Computed values

Crystal  Case  Method  Remark  Si 2p3/2 core ionization energy (relative to the vacuum level of the surface with no adsorbate, calibrated using one experimental peak) [eV]  Si 2p3/2 binding energy shift relative to the substrate peak [eV]
F/Si(100)-(2×1) (1 ML, one F per dimer atom)  surface Si atom (bonded to F and 3 Si, and to N of the adsorbate; 1.2 Å below the adsorbate-free surface's top heavy atom) beside intact adsorbed ZrCp(NMe2)3, coverage 0.85 per nm²  HSE06 ΔSCF on r²SCAN+rVV10 geometries  its lab check passed, but had no case like this; at best metastable, as a reacted form is lower  106.98  1.26
clean β-Si3N4(10-10) slab  surface Si atom (bonded to 3 N, and to P of the adsorbate; 0.2 Å above the adsorbate-free surface's top heavy atom) beside intact adsorbed PH3, coverage 0.76 per nm²  PBEsol ΔSCF on r²SCAN+rVV10 geometries  its lab check passed, but had no case like this  107.95  0.67